Computed values

1. ordered AlClI<sub>0.5</sub>Br<sub>1.5</sub> (space group P1): vdW-DF3-opt1 mixing energy relative to AlClBr<sub>2</sub> and AlClI<sub>2</sub> in the P1 structure 5.403 meV per atom